Simulation summary

Crystal, Case, Theory, Remark, Result
trivalent Si center back-bonded to two N atoms and one O atom near the Si(001)/Si4O5N2 interface, "1.9 Å into the amorphous Si4O5N2 from interface 1, total charge 0, reaction: Si• + H2O → Si-OH + H", HISS, one path at one site in one model; an end point may not be fully relaxed; the path dips below its start; not checked against measurements, relative energy of the initial state (zero: separated neutral dangling bond and H2O gas molecule) -0.26 eV
a Si dangling bond (backed by three O) near the interface of SiO2 on Si0.5Ge0.5(001) strained to Si, "3.6 Å into the amorphous SiO2 from interface 2, total charge 0, reaction: Si• + H2O → Si-OH + H", hybrid DFT (HSE06), one path at one site in one model; an end point may not be fully relaxed; the path dips below its start; not checked against measurements, relative energy of the initial state (zero: separated neutral dangling bond and H2O gas molecule) -0.19 eV
Si_3≡Si• defect near the interface of SiO2 on Si-strained Si0.75Ge0.25(001), "0.8 Å into the Si0.75Ge0.25 from interface 2, total charge 0, reaction: Si• + H2O → Si-OH + H", RPBE, "one path at one site in one model; the bonds that change differ from those named; the released atom ends up bonded, not free; the reactants have a lower arrangement; not checked against measurements", relative energy of the initial state (zero: separated neutral dangling bond and H2O gas molecule) 0.41 eV
"near-interface dangling-bond defect on a Si atom bonded to three O atoms, in SiO2 on the polar (0001)/(000-1) surfaces of 4H-SiC", "4.6 Å into the amorphous SiO2 from interface 1, the Si face, (0001), of 4H-SiC against SiO2, total charge 0, reaction: Si• + H2O → Si-OH + H", RPBE, one path at one site in one model; not checked against measurements, relative energy of the initial state (zero: separated neutral dangling bond and H2O gas molecule) 0.23 eV; formation energy of the final state from the neutral dangling bond and gas-phase H2O 0.02 eV
near-interface Si dangling bond with three Si back-bonds at HfO2/Si(001), "0.6 Å into the Si from interface 1, the upper (001) face of Si against HfO2, total charge 0, reaction: Si• + H2O → Si-OH + H", r2SCAN+rVV10, "one path at one site in one model; the released atom ends up bonded, not free; an end point may not be fully relaxed; not checked against measurements", relative energy of the initial state (zero: separated neutral dangling bond and H2O gas molecule) -0.48 eV; formation energy of the final state from the neutral dangling bond and gas-phase H2O -0.20 eV
a Si dangling bond (backed by two Si and one O) near the interface of Al2O3 on Si(001), "0.6 Å into the Si from interface 2, the lower (001) face of Si against Al2O3, total charge 0, reaction: Si• + H2O → Si-OH + H", HISS, "one path at one site in one model; the molecule starts bonded to another atom; the released atom ends up bonded, not free; an end point may not be fully relaxed; not checked against measurements", relative energy of the initial state (zero: separated neutral dangling bond and H2O gas molecule) -0.96 eV
near-interface Ge dangling bond with three Ge back-bonds at GeO2/Ge(001), "1.5 Å into the Ge from interface 2, total charge 0, reaction: Ge• + H2O → Ge-OH + H", r2SCAN+rVV10, "one path at one site in one model; the released atom ends up bonded, not free; an end point may not be fully relaxed; not checked against measurements", relative energy of the initial state (zero: separated neutral dangling bond and H2O gas molecule) -0.29 eV
"near-interface Si dangling bond backed by three N, Si3N4 on the polar faces of Al0.25Ga0.75N", "1.0 Å into the amorphous Si3N4 from interface 2, the N face, (000-1), of Al0.25Ga0.75N against Si3N4, total charge 0, reaction: Si• + H2O → Si-OH + H", LC-ωPBE, "one path at one site in one model; the released atom ends up bonded, not free; not checked against measurements", relative energy of the initial state (zero: separated neutral dangling bond and H2O gas molecule) -0.07 eV; energy of the transition state with respect to the neutral dangling bond plus free H2O 1.24 eV; formation energy of the final state from the neutral dangling bond and gas-phase H2O 0.36 eV
"Si₂Ge≡Si• centre near the HfO2/SiO2/Si0.75Ge0.25(001) interface, Si0.75Ge0.25 pseudomorphically strained to Si", "0.4 Å into the Si0.75Ge0.25 from interface 1, the upper (001) face of Si0.75Ge0.25 against SiO2, total charge 0, reaction: Si• + H2O → Si-OH + H", RPBE, "one path at one site in one model; the released atom ends up bonded, not free; an end point may not be fully relaxed; the start differs between HSE06 and r2SCAN; not checked against measurements", relative energy of the initial state (zero: separated neutral dangling bond and H2O gas molecule) 0.22 eV
"near-interface Ga dangling bond backed by three N, SiO2 on the polar faces of GaN", "0.7 Å into the GaN from interface 1, the Ga face, (0001), of GaN against SiO2, total charge 0, reaction: Ga• + H2O → Ga-OH + H", LC-ωPBE, "one path at one site in one model; the released atom ends up bonded, not free; an end point may not be fully relaxed; may include a change elsewhere in the stack; not checked against measurements", relative energy of the initial state (zero: separated neutral dangling bond and H2O gas molecule) -1.36 eV; energy of the transition state with respect to the neutral dangling bond plus free H2O 0.47 eV
"near-interface Si dangling bond backed by three N, Si3N4 on the polar faces of GaN", "1.0 Å into the amorphous Si3N4 from interface 2, the N face, (000-1), of GaN against Si3N4, total charge 0, reaction: Si• + H2O → Si-OH + H", HISS, "one path at one site in one model; the released atom ends up bonded, not free; not checked against measurements", relative energy of the initial state (zero: separated neutral dangling bond and H2O gas molecule) 0.61 eV; energy of the transition state with respect to the neutral dangling bond plus free H2O 1.15 eV
trivalent Si center back-bonded to two N atoms and one O atom near the Si(001)/Si2N2O interface, "3.5 Å into the amorphous Si2N2O from interface 1, total charge 0, reaction: Si• + H2O → Si-OH + H", hybrid DFT (HSE06), "one path at one site in one model; the released atom ends up bonded, not free; not checked against measurements", relative energy of the initial state (zero: separated neutral dangling bond and H2O gas molecule) 0.06 eV; energy of the transition state with respect to the neutral dangling bond plus free H2O 1.23 eV; formation energy of the final state from the neutral dangling bond and gas-phase H2O -0.01 eV
Si•(O₂Si) dangling bond near the Si(110)/SiO2 boundary, "1.4 Å into the amorphous SiO2 from interface 1, total charge 0, reaction: Si• + H2O → Si-OH + H", LC-ωPBE, "one path at one site in one model; the released atom ends up bonded, not free; an end point may not be fully relaxed; the path dips below its start; not checked against measurements", relative energy of the initial state (zero: separated neutral dangling bond and H2O gas molecule) -0.06 eV
trivalent Si center back-bonded to two Si atoms and one O atom near the interface of Si(001)/SiO2/HfO2, "0.6 Å into the Si from interface 1, the upper (001) face of Si against SiO2, total charge 0, reaction: Si• + H2O → Si-OH + H", hybrid DFT (HSE06), "one path at one site in one model; the molecule starts bonded to another atom; the released atom ends up bonded, not free; an end point may not be fully relaxed; not checked against measurements", relative energy of the initial state (zero: separated neutral dangling bond and H2O gas molecule) -1.46 eV
As dangling-bond defect (two Ga back bonds) in the near-interface region of the Al2O3/GaAs(001) stack with As-terminated GaAs, "0.7 Å into the GaAs from interface 1, the upper As-terminated (001) face of GaAs against Al2O3, total charge 0, reaction: among the atoms of As• + H2O, a step that breaks O-H and forms As-H and Al-O", HISS, one path at one site in one model; the reactants have a lower arrangement; not checked against measurements, relative energy of the initial state (zero: separated neutral dangling bond and H2O gas molecule) -0.74 eV
an In dangling bond (backed by two As and one O) near the interface of HfO2 on In-terminated InAs(001), "0.3 Å into the InAs from interface 1, the upper cation-terminated (001) face of InAs against HfO2, total charge 0, reaction: In• + H2O → In-OH + H", hybrid DFT (HSE06), "one path at one site in one model; the released atom ends up bonded, not free; an end point may not be fully relaxed; not checked against measurements", relative energy of the initial state (zero: separated neutral dangling bond and H2O gas molecule) -0.21 eV
"near-interface Ga dangling bond backed by three N, SiO2 on the polar faces of Al0.25Ga0.75N", "0.6 Å into the Al0.25Ga0.75N from interface 1, the metal face, (0001), of Al0.25Ga0.75N against SiO2, total charge 0, reaction: Ga• + H2O → Ga-OH + H", HISS, "one path at one site in one model; the released atom ends up bonded, not free; an end point may not be fully relaxed; may include a change elsewhere in the stack; the reactants have a lower arrangement; not checked against measurements", relative energy of the initial state (zero: separated neutral dangling bond and H2O gas molecule) -1.56 eV
a Ge dangling bond (backed by three Ge) near the interface of Al2O3 on Ge(001), "0.6 Å into the Ge from interface 2, the lower (001) face of Ge against Al2O3, total charge 0, reaction: Ge• + H2O → Ge-OH + H", HISS, "one path at one site in one model; the bonds that change differ from those named; the released atom ends up bonded, not free; not checked against measurements", relative energy of the initial state (zero: separated neutral dangling bond and H2O gas molecule) -0.27 eV; energy of the transition state with respect to the neutral dangling bond plus free H2O -0.18 eV